| Crystal | Case | Functional | Remark | Result |
|---|---|---|---|---|
| InGaZnO4 in the amorphous state | O atom (bonded to 3 Ga; 3.66 Å from the defect) at an O vacancy holding one H (charge +1; as H on metal; the missing O was bonded to 1 In, 2 Ga and 1 Zn; nearest metals Ga at 1.8 Å, Zn at 2.1 Å, In at 2.3 Å, Ga at 2.3 Å and Ga at 3.4 Å) | r²SCAN | such values missed their lab check; a learned potential made the glass | ¹⁷O QCC (C_Q) 4.93 MHz; quadrupolar asymmetry parameter η_Q 0.50 |
| amorphous In-Ga-Zn oxide (In:Ga:Zn = 2:1:2) | O atom (bonded to 2 In and 1 Ga at 1.86 to 2.12 Å), defect-free, quenched sample 2 | LAK on r²SCAN geometries | such values missed their lab check; a learned potential made the glass | ¹⁷O QCC (C_Q) 4.09 MHz |
| amorphous In-Ga-Zn oxide (In:Ga:Zn = 5:1:6) | O atom (bonded to 4 Zn; 3.12 Å from the defect) at interstitial H (charge +1; as a hydroxyl; nearest metals Zn at 2.6 Å, In at 2.7 Å, In at 2.7 Å, In at 2.9 Å and Zn at 2.9 Å) | HSE06 on r²SCAN geometries | such values missed their lab check; a learned potential made the glass | ¹⁷O QCC (C_Q) 2.80 MHz |
| amorphous In-Ga-Zn oxide (In:Ga:Zn = 2:1:1) | O atom (bonded to 3 In and 1 Zn at 1.97 to 2.26 Å), defect-free, quenched sample 2 | r²SCAN | such values missed their lab check; a learned potential made the glass | ¹⁷O QCC (C_Q) -1.32 MHz; quadrupolar asymmetry parameter η_Q 0.10 |
| amorphous GaZnO_x (Ga/Zn = 1/1) | O atom (bonded to 2 Ga and 1 Zn; 3.44 Å from the defect) at an O vacancy (charge +2; the missing O was bonded to 1 Ga and 2 Zn; nearest metals Ga at 1.8 Å, Zn at 2.1 Å, Zn at 2.2 Å, Ga at 3.2 Å and Zn at 3.5 Å) | LAK on r²SCAN geometries | such values missed their lab check; a learned potential made the glass | ¹⁷O QCC (C_Q) 4.54 MHz |
| a-InGaZnO (In:Ga:Zn = 5:1:3) | O atom (bonded to 2 In and 1 Ga at 1.80 to 2.19 Å), non-defective cell, melt-quench realization 1 | r²SCAN | such values missed their lab check; a learned potential made the glass | ¹⁷O QCC (C_Q) 4.04 MHz; quadrupolar asymmetry parameter η_Q 0.46 |
| a-InGaZnO (In:Ga:Zn = 1:2:1) | O atom (bonded to 2 In and 1 Zn; 3.61 Å from the defect) at interstitial H (charge -1; as H on metal; nearest metals In at 1.8 Å, Ga at 2.2 Å, Ga at 2.7 Å, Zn at 3.1 Å and In at 3.1 Å) | HSE06 on r²SCAN geometries | such values missed their lab check; a learned potential made the glass; usually not the lowest form at this charge | ¹⁷O QCC (C_Q) 5.91 MHz |
| amorphous InGaO_x (In/Ga = 3/1) | O atom (bonded to 1 In and 2 Ga; 3.42 Å from the defect) at interstitial H (charge +1; as a hydroxyl; nearest metals In at 2.7 Å, In at 2.8 Å, In at 2.8 Å, Ga at 3.0 Å and In at 3.2 Å) | r²SCAN | such values missed their lab check; a learned potential made the glass; includes a lasting rearrangement of the glass | ¹⁷O QCC (C_Q) 4.68 MHz; quadrupolar asymmetry parameter η_Q 0.38 |